compound; symmetry; system; theory; remark; result
AgCuIn2Na12O8; No. 38; -; PBE; -; mean atomic volume 18.6 A^3/atom
bismuth oxysulphide (Bi2O2S); No. 139; on the lattice of Bi2O2Se; PBEsol; -; calculated energy gap 0.70 eV
InAlPAs; Pmm2; +2% uniaxial strain along [100]; PBE; -; CBM effective mass 0.11 m0
Nb4Ta2HfN7; No. 8; -; PBE; -; enthalpy of formation -1.11 eV per atom
BiMoF; No. 187; on the lattice of MoSbF; rev-vdW-DF2; -; "avg. NN distance rNN 2.586 Å; average nearest-neighbor distance at the 12-coordinate Bi site 3.151 Å"
potassium triiodide (KI3); No. 139; -; PBEsol; -; "mass per unit volume 4.299 g/cm³; avg. NN distance rNN 3.265 Å; a 4.617 Å; cell length c 15.21 Å; average nearest-neighbor distance at the 4-coordinate K site 3.265 Å"
Al3GaAs3Sb; No. 8; +4.5% shear strain between [001] and [010]; GLLB-SC; doubtful; CBM effective mass 0.39 m0
MoNb; No. 65; at 16 GPa; PBE; without LO-TO splitting; highest optical phonon frequency at Γ 277 cm⁻¹
Cs6OCl4; No. 167; -; LAK; doubtful; harmonic mean of the directional hole effective masses 5.715 m0
L12 Zn3Nb; -; -; PBE; -; bulk modulus 127 GPa
SnMg2SiO6; No. 146; -; PBE; -; "a 5.086 Å; cell length c 13.78 Å; mass per unit volume 4.702 g/cm³; avg. NN distance rNN 1.898 Å"
HfMn6Sn6; P6/mmm; -; PBEsol; -; net spin moment 0.98 μB per atom